Calculated properties

DFT-r2SCAN predicts that K$_2$ZnZr$_2$F$_{12}$·6H$_2$O (space group P2$_1$/c) has an unsigned quadrupole coupling constant (QCC) of Zn of 5.20 MHz, a highest nuclear quadrupole resonance frequency of zinc of 1.38 MHz, an electric field gradient V$_{zz}$ at Zr of 5.90 ×10²¹ V/m², a η$_Q$(Zr) of 0.86, an unsigned quadrupole coupling constant (QCC) of Zr of 25.1 MHz and a highest nuclear quadrupole resonance frequency of zirconium of 6.80 MHz.
r2SCAN+rVV10 gives K$_2$AsTe$_2$ (space group Pnma) a distance to the convex hull of 0.0 meV atom⁻¹, a cohesive energy of the solid of 2.80 eV/atom, a ρ of 3.68 g/cc and a formation energy E$_f$ calculated with spin–orbit coupling (SOC) of -0.817 eV/atom.
DFT-r2SCAN predicts that SrMg$_2$InSi (space group I4mm) has a wavelength of the reflectance dip of 420 nm and a R at the reflectance dip of 46 %.
r2SCAN+U+rVV10 gives Na$_2$MnI$_2$Cl$_2$ (space group C2/m) a mean net atomic charge of Na from Bader analysis of 0.88 e, a mean net atomic charge of Mn from Bader analysis of 1.34 e, a mean net atomic charge of I from Bader analysis of -0.73 e and a mean net atomic charge of Cl from Bader analysis of -0.82 e.
DFT-r2SCAN predicts that SrTaRuAs$_2$ (space group I$\bar{4}$m2) has an average interband contribution to Im(ε) in the 800–2500 nm range of 18.
DFT-r2SCAN predicts that ScPt$_2$Zn$_3$ (space group P6/mmm) has an elastic stiffness constant C$_{11}$ of 202 GPa, an elastic stiffness constant C$_{12}$ of 111 GPa, an elastic stiffness constant C$_{13}$ of 104 GPa, an elastic stiffness constant C$_{33}$ of 286 GPa and an elastic stiffness constant C$_{44}$ of 51.6 GPa.
DFT-r2SCAN gives Ti$_2$VFe (space group P4/mmm) a computed band gap E$_g$ of 0.0 eV.
DFT-r2SCAN gives ordered CaZn$_2$Ge$_{0.5}$Si$_{1.5}$ (space group P$\bar{4}$m2) an unsigned quadrupole coupling constant (QCC) of Ge of 57.8 MHz and a highest nuclear quadrupole resonance frequency of germanium of 9.64 MHz.
DFT-r2SCAN gives Sc$_2$Mg$_2$Ag$_2$CdTl (space group P$\bar{4}$m2) a formation energy per atom of -0.3 eV/atom.
DFT-r2SCAN predicts that scandium zirconate (space group P1) has a mean net atomic charge of Sc from Bader analysis of 2.12 e, a mean net atomic charge of Zr from Bader analysis of 2.67 e and a mean net atomic charge of O from Bader analysis of -1.37 e.
DFT-r2SCAN predicts that SrAgZn$_2$Sn (space group Imm2) has a CIELAB lightness L* of 79, a CIELAB red-green coordinate a* of -2, a CIELAB b* of 1 and a chroma C* of 2.
DFT-r2SCAN predicts that Sr$_2$PdCu$_4$Sb$_3$ (space group P$\bar{4}$m2) has a volume-specific absorption cross-section σ$_{abs}$/V of a small sphere in H₂O (400–700 nm) of 16 μm²/μm³ and a volume-specific absorption cross-section σ$_{abs}$/V of a small sphere in H₂O (700–1350 nm) of 8.0 μm²/μm³.
r2SCAN shifted to the HSE06 gap predicts that CuHg$_2$AlS$_4$ (space group I$\bar{4}$) has a n$_{⊥c}$ (λ = 589 nm) of 2.88 and a refractive index n in the crystallographic c direction at λ = 589 nm of 2.79.
DFT-r2SCAN predicts that Rb$_2$K$_5$Au$_5$O$_2$ (space group Immm) has a distance to the convex hull of 27 meV atom⁻¹, a cohesive energy of the solid of 2.71 eV/atom, a ρ of 5.71 g/cc and a formation energy E$_f$ calculated with spin–orbit coupling (SOC) of -0.639 eV/atom.
DFT-r2SCAN gives AgCo$_3$Pd$_2$Se$_8$ (space group R3m) an electric field gradient V$_{zz}$ at Ag of -4.89 ×10²¹ V/m², a η$_Q$(Ag) of 0.00, an electric field gradient V$_{zz}$ at Co of -1.46 ×10²¹ V/m², a η$_Q$(Co) of 0.61, an unsigned quadrupole coupling constant (QCC) of Co of 14.8 MHz and a highest nuclear quadrupole resonance frequency of cobalt of 3.05 MHz.
r2SCAN+rVV10 predicts that C13H10N2O2 (space group P-1) has an effective mass of holes at 2° to the b-axis of 1.2 m0 and a m$_h$* (∥ c) of 20 m0.
r2SCAN+rVV10 predicts that Cs$_2$SiTe$_2$Se (space group C2/m) has a m$_e$* of 1.40 m0.
DFT-r2SCAN gives In$_8$GaBi$_2$ (space group Immm) an In 5s PDOS per atom integrated over occupied states of 1.3, a mean energy of the filled indium 5s states measured from the Fermi level of -4.69 eV, an In 5p PDOS per atom integrated over occupied states of 1.7, a mean energy of the filled indium 5p states measured from the Fermi level of -3.49 eV, a Ga 4s PDOS per atom integrated over occupied states of 1.4 and a mean energy of the filled gallium 4s states measured from the Fermi level of -5.16 eV.
r2SCAN+rVV10 gives NaNiPaTe$_3$ (space group P2$_1$/m) a formation energy per atom of -0.8 eV/atom.
DFT-r2SCAN predicts that Na$_4$Y$_3$BiS$_8$ (space group R$\bar{3}$m) has an energy spacing of the two uppermost valence bands of 0.46 eV.
DFT-r2SCAN predicts that Li$_2$Hg$_2$In (space group P4/mbm) has an optical dielectric constant (real part, 633 nm) of -20 and an absorptive part ε$_2$ of the complex permittivity for 633 nm light of 12.
DFT-r2SCAN gives double perovskite LiSm$_2$OsO$_6$ a total magnetization excluding 4f moments of 0.00 μB per formula unit.
r2SCAN+rVV10 predicts that C$_{14}$H$_{18}$Ag$_2$Br$_4$N$_2$ (space group P2$_1$/c) has an electron density-of-states effective mass of 7.8 m0, an effective density of states in the conduction band at 300 K of 5.4e+20 cm^-3, an energy separation to the next conduction band of 0.00 eV, an effective mass of a hole (m*$_h$) of 17 m0, a m$_h$* (DOS) of 12 m0 and an effective density of states in the valence band at 300 K of 1.1e+21 cm^-3.
DFT-r2SCAN predicts that YAu$_3$Zn$_3$ (space group R$\bar{3}$) has an ω$_p$ of 3.53 eV, a Fermi-surface rms average of v$_F$ of 5.82 ×10⁵ m/s, a ρ$_0$ × λ of 24.6 ×10⁻¹⁶ Ω m², a lowest free-carrier plasma energy of 3.48 eV, a largest intraband plasma frequency of 3.62 eV and an electrical resistivity times electron mean free path (ρ·λ) for transport along the best axis of 22.1 ×10⁻¹⁶ Ω m².
r2SCAN+rVV10 gives CsGd$_2$CuTe$_4$ (space group C2/m) an absolute local spin moment on Gd including SOC of 7.00 μ_B.
r2SCAN+rVV10 gives InAl3Sb4 (space group P-43m) a Sb 5p PDOS per atom integrated over occupied states of 3.6 and an occupied Sb 5p band centre relative to the VBM of -2.56 eV.
DFT-HSE06 gives rock salt europium(II) telluride (space group Fm$\bar{3}$m) a computed lowest direct bandgap of 1.25 eV.
r2SCAN+U gives NaZnVF$_6$ (space group P$\bar{3}$1c) an average spin moment per V atom including induced moments of 2 μ_B.
DFT-r2SCAN predicts that SrZnIn$_2$ (space group Cmcm) has a formation energy per atom of -0.4 eV/atom.
r2SCAN+rVV10 shifted to the HSE06 gap gives InSbSe$_3$ (space group Pnma) a computed onset energy in excess of the band gap E$_g$ of 0.16 eV, an E$_{onset}$ (direct absorption, α = 10/μm) of 2.25 eV, a direct-transition absorption coefficient α(589 nm) of 6.3 per μm and a theoretical maximum power conversion efficiency of a 0.5 μm thick solar cell from direct absorption of 24.0 %.
DFT-r2SCAN predicts that tetragonal CeCo2P2 (space group I4/mmm) has a G-modulus of 109 GPa, a Young's modulus of elasticity of 258 GPa, a transverse contraction ratio of 0.19, a ρ of 7.42 g/cc, a bulk modulus of elasticity of 136 GPa and a universal anisotropic index of 0.29.
DFT-r2SCAN gives lanthanum iron arsenide oxide (space group P4/nmm) an elastic stiffness constant C$_{11}$ of 169 GPa, an elastic stiffness constant C$_{12}$ of 50.5 GPa, an elastic stiffness constant C$_{13}$ of 55.4 GPa, an elastic stiffness constant C$_{33}$ of 101 GPa, an elastic stiffness constant C$_{44}$ of 42.0 GPa and an elastic stiffness constant C$_{66}$ of 61.4 GPa.